Computed values

A neutral missing titanium atom in ordered Zr0.75Ti0.25As in P3m1 (32-atom cell, from the pure elements) was studied in optB86b-vdW (remark: doubtful: it includes the strain energy of another functional's geometry), where its formation energy equals 2.42 eV.

The neutral oxygen interstitial in RbK4CuSb2 in R-3m (32-atom cell, from the pure elements) was studied in MS0 (remark: doubtful: it includes the strain energy of another functional's geometry), where its formation energy equals -2.53 eV.

A neutral Ni vacancy (site 1 of 2) in BiInNi2O6 in R3 (40-atom cell, from the pure elements) was studied in r2SCAN meta-GGA (remark: doubtful: the cells may be in different spin or electronic states, so their differences needn't come from the stated change), where its formation energy equals 2.14 eV.

A neutral Cu-on-Pt antisite in BaPt3Cu2 in P6/mmm (36-atom cell, from the pure elements) was studied in PET-MAD-S 1.6 (machine-learned potential), where its formation energy equals 0.71 eV.

Within MS-PBEl, a neutral missing mercury atom (next to 4 Se) in ordered Cd0.25Hg0.75Se0.5Te0.5 in R3m (32-atom cell, from the pure elements) (remark: doubtful: it includes the strain energy of another functional's geometry) is found to have a formation energy of 1.55 eV.

Within GGA-PBEsol, a neutral native indium interstitial in In5Ga2P3Sb4 in Cm (42-atom cell, from the pure elements) is found to have a formation energy of 0.87 eV.

A neutral zinc-on-scandium antisite defect in CaSc2Zn9 in C2/m (36-atom cell, from the pure elements) was studied in r2SCAN+D3(BJ)-ATM, where its formation energy equals 1.18 eV.

A neutral missing oxygen atom in PbPdO2 in Imma (32-atom cell, from the pure elements) was studied in MACE-MPA-0 (machine-learned potential), where its formation energy equals 2.90 eV.

A neutral missing germanium atom (site 2 of 2) in 4H-GeC in P63mc (32-atom cell, C-rich) was studied in AM05 (remark: doubtful: it includes the strain energy of another functional's geometry), where its formation energy equals 7.31 eV.

Within r2SCAN meta-GGA, a neutral Cd vacancy (site 4 of 4) in Cd7ZnS8 in Imm2 (32-atom cell, from the pure elements) is found to have a formation energy of 3.31 eV.

A neutral missing magnesium atom (next to 4 Mg and 12 Zn) in Mg3Zn8Ga in Cm (36-atom cell, from the pure elements) was studied in HSE06 hybrid DFT (remark: doubtful: it includes the strain energy of another functional's geometry), where its formation energy equals 0.85 eV.

A neutral lanthanum-on-zinc antisite defect in LaZnGa3 in P-1 (30-atom cell, from the pure elements) was studied in GGA-PBEsol, where its formation energy equals 0.50 eV.